Computed values

Ti2PdZn [I4/mmm] was studied in r²SCAN, where its shear modulus equals 43.8 GPa, its Young's modulus equals 119 GPa, its Poisson ratio equals 0.35, its density equals 7.20 g/cm³, its hydrostatic bulk modulus equals 133 GPa and its universal anisotropy index equals 2.5.
Within r²SCAN+U, NaCrF$_4$ [P2$_1$/c, monoclinic] is found to have a shear modulus of 19.0 GPa, a Young's modulus of 50.6 GPa, a Poisson ratio of 0.33, a density of 3.37 g/cm³, a hydrostatic bulk modulus of 47.8 GPa and a universal anisotropy index of 5.6.
Mn(BH4)2 [I41/acd] was studied in r²SCAN, where its shear modulus equals 14.8 GPa, its Young's modulus equals 38.1 GPa, its Poisson ratio equals 0.29, its density equals 1.59 g/cm³, its hydrostatic bulk modulus equals 29.4 GPa and its universal anisotropy index equals 0.98.
Hf$_2$TiNi$_4$Sb$_4$ [I-42m, tetragonal] was studied in r²SCAN, where its shear modulus equals 71.2 GPa, its Young's modulus equals 179 GPa, its Poisson ratio equals 0.26, its density equals 8.81 g/cm³, its hydrostatic bulk modulus equals 123 GPa and its universal anisotropy index equals 0.01.
BaSn2Bi [Cmcm] was studied in r²SCAN+rVV10, where its shear modulus equals 12.4 GPa, its Young's modulus equals 33.2 GPa, its Poisson ratio equals 0.34, its density equals 7.05 g/cm³, its hydrostatic bulk modulus equals 33.6 GPa and its universal anisotropy index equals 3.2.
Within r²SCAN+U+rVV10, CsWBr$_6$ [R3m, rhombohedral] is found to have a shear modulus of 2.8 GPa, a Young's modulus of 7.9 GPa, a Poisson ratio of 0.38, a density of 4.52 g/cm³, a hydrostatic bulk modulus of 11.1 GPa and a universal anisotropy index of 8.2.
Within r²SCAN+rVV10, AuSeO3 [P-1] is found to have a shear modulus of 12.4 GPa, a Young's modulus of 32.0 GPa, a Poisson ratio of 0.29, a density of 6.65 g/cm³, a hydrostatic bulk modulus of 23.5 GPa and a universal anisotropy index of 4.9.
Sr2PdF6 [Cmce] was studied in r²SCAN, where its shear modulus equals 27.7 GPa, its Young's modulus equals 73.6 GPa, its Poisson ratio equals 0.33, its density equals 4.70 g/cm³, its hydrostatic bulk modulus equals 71.9 GPa and its universal anisotropy index equals 0.15.